OH-terminated amorphous SiO2 (4.1 OH nm⁻²), bis(ethylcyclopentadienyl)ruthenium adsorbed on a full inhibitor layer of 2,2,6,6-tetramethyl-3,5-heptanedione (enol) (bound by Hthd + OH* → C11H19O2* + H2O; 1.4 per nm²), less one molecule per cell,, surface cell area 1.45 nm² | optB88-vdW//r2SCAN+rVV10 (remark: not checked against measurements; one patch of a glass that a learned potential made; the slab has a lower form) | molecular adsorption energy (negative if bound) -1.37 eV
formation of NiH(NH2)(PF3)3 from Ni(PF3)3 and NH3 by gas-phase oxidative addition | ωB97X-D3(BJ) | Hirshfeld charge on the Ni in the first reactant -0.19 e | N-H distance (reacting bond in the second reactant) 1.01 Å | N-H Mayer bond order (reacting bond in the second reactant) 1.00 | Hirshfeld charge on the N in the second reactant -0.33 e
hydroxylated monoclinic ZrO2(-111) with 4.5 bridging OH nm⁻², HfCl4 adsorbed on a full inhibitor layer of aniline (bound by aniline + OH* → C6H6N* + H2O; 2.3 per nm²), less one molecule per cell,, surface cell area 1.33 nm² | r2SCAN+rVV10 (remark: not checked against measurements; includes a rearrangement of the surface) | molecular adsorption energy (negative if bound) -2.91 eV
reaction Rh(cod)(Cp)* → Rh(cyclo[CH2CH2CHCHCH2CHCHCH])(Cp)* + H* on Rh(111) precovered with 7.6 O per nm², 1.57 nm² cell, cod: 1,5-cyclooctadiene | harmonic transition-state theory on rev-vdW-DF2 (remark: this method missed its lab check on clean surfaces' barriers; the layer rearranges into a higher form than its reference, and a lower one may exist; the search may have missed a lower arrangement of the layer; may be too fast, as any rise to the separated fragments isn't counted) | log10 of the forward rate constant in s⁻¹ (200 °C) 6.9 | log10 of the forward rate constant in s⁻¹ (300 °C) 8.1 | log10 of the forward rate constant in s⁻¹ (400 °C) 8.9
one iron atom on an unsupported 1H-MoS2 monolayer with a pair of sulfur vacancies stacked directly above one another in the two faces | r2SCAN+rVV10 (remark: this method missed its lab check) | binding energy (at its deepest site, against the free atom, positive if bound) 3.63 eV | energy relative to the free atom (at the transition state for passing through) -0.96 eV | energy relative to bulk Fe (at its deepest site) 1.25 eV | energy relative to bulk Fe (at the transition state for passing through) 3.93 eV | energy relative to an adatom on the pristine sheet (at its deepest site) -1.56 eV | energy relative to an adatom on the pristine sheet (at the transition state for passing through) 1.12 eV
Ru (P63/mmc), in tension along [10-10], other stresses relaxed | r2SCAN | Young's modulus (at small strain) 511 GPa
Pt_W point defect in suspended monolayer 2H-WSe2 | rev-vdW-DF2 (remark: such values missed their lab check) | transition level above valence band (+1/0) 0.20 eV | transition level below conduction band (+1/0) 1.39 eV | transition level relative to the vacuum level (+1/0) -5.11 eV | transition level above valence band (0/-1) 0.99 eV | transition level below conduction band (0/-1) 0.61 eV | transition level relative to the vacuum level (0/-1) -4.32 eV
bare MgO (100) substrate, surface Mg atom (bonded to 5 O, and to N of the adsorbate; level with the adsorbate-free surface's top heavy atom) beside reacted trisilylamine (rearranged), 0.71 nm⁻² coverage | PBEsol ΔSCF on r2SCAN+rVV10 geometries (remark: its lab check passed, but had no case like this; other products may be lower) | core-level Mg 2p3/2 binding-energy shift (relative to the substrate's own line) 0.33 eV
polar orthorhombic ZrO2 (space group Pca2_1) with 6.25% of the cations replaced by La and 6.25% by Ta, (001) film, +2% epitaxial strain, one Zr28La2Ta2O64 SQS supercell | r2SCAN (remark: not checked against measurements) | mean static permittivity (at fixed strain) 32.2 | static permittivity normal to the film (at fixed strain) 35.6 | mean optical permittivity 4.99 | static permittivity along the long axis a (at fixed strain) 23.2 | static permittivity along b (at fixed strain) 37.8 | static permittivity along the polar axis c (at fixed strain) 35.6
a-InGaZnO (In:Ga:Zn = 4:2:3), O atom (bonded to 3 In; 2.66 Å from the defect) at interstitial H (charge +1; as a hydroxyl; nearest metals Zn at 2.4 Å, In at 2.5 Å, Zn at 2.5 Å, In at 2.6 Å and In at 2.6 Å) | HSE06 on r2SCAN geometries (remark: such values missed their lab check; a learned potential made the glass) | quadrupole coupling C_Q of ¹⁷O 6.31 MHz
a-SiC:H with 42 at.% H (modeled as Si40C44H60), one He atom, most stable location in one simulation box, center-to-nearest-atom distance in undisturbed glass: 2.42 Å, shortest contact: He···H 2.44 Å | r2SCAN+rVV10 (remark: not checked against measurements; the glass is a bond-switching model) | solution energy (from the free gas, negative if bound) -0.02 eV | zero-point correction to the solution energy 0.03 eV
reduced-density amorphous InGaZnO4 (ρ = 5.24 g cm⁻³), nearest metal to an H on metal at an O vacancy holding two H (charge +2) | LAK on r2SCAN geometries (remark: such values missed their lab check; a learned potential made the glass; some sites include a lasting rearrangement of the glass) | size of the quadrupole coupling C_Q of ⁷¹Ga (mean over 6 sites where that is Ga) 14.1 MHz | size of the quadrupole coupling C_Q of ⁷¹Ga (lowest of 6 sites where that is Ga) 9.8 MHz | size of the quadrupole coupling C_Q of ⁷¹Ga (highest of 6 sites where that is Ga) 21.4 MHz | scatter (1σ) of the size of the quadrupole coupling C_Q of ⁷¹Ga (over 6 sites where that is Ga) 5.2 MHz
monoclinic Ga2O3, C–C complex (C(O)–C(O)), charge -1, at a 3-fold site of O, Ci but nearly C2h symmetry, local vibrational mode: the only one, mainly a stretch of C-C | HSE06 at r2SCAN's lattice (remark: its lab check passed, but had no case like this) | harmonic wavenumber 1164 cm-1
β-Si3N4(0001) with 6.0 NH2 and 6.0 NH per nm², etch step (*N)SiF3 + NH3(g) → *NH + SiF3(NH2)(g) (NH3 breaking the last Si-N back bond; once the site has reacted with 2 HF), 1.50 nm² cell | r2SCAN+rVV10 (remark: the saddle covers only a later part of the step) | Si-N distance at the transition state (a bond that the reaction forms) 1.92 Å | N-H distance at the transition state (a bond that the reaction forms) 1.95 Å | N-H distance at the transition state (a bond that the reaction breaks) 1.04 Å | Si-N distance at the transition state (a bond that the reaction breaks) 2.74 Å | lower bound on the transition state's imaginary frequency 51 cm-1
monoclinic HfO2, N–C complex (N(O)–C(O)), charge +2, spin 1/2, on the O site with 3 Hf at a mean 2.08 Å and the O site with 3 Hf at a mean 2.08 Å, about C1 symmetry, nucleus: O with 4 Hf at 2.12 to 2.25 Å, 2.59 Å from the atom with the most spin | HSE06 | principal ¹⁷O hyperfine value (smallest in size) -10.1 MHz | principal ¹⁷O hyperfine value (middle in size) -10.1 MHz | principal ¹⁷O hyperfine value (largest in size) -18.6 MHz | core-polarization part of the isotropic ¹⁷O hyperfine coupling 1.88 MHz
O-site vacancy in amorphous quaternary In–Ga–Zn–O, In:Ga:Zn = 4:1:1, E_F = E_CBM, μ = ½E(O2) | HISS (remark: a learned potential made the glass; not checked against measurements) | standard deviation over samples of the lowest formation energy plus long-range migration barrier (charge +2) 0.33 eV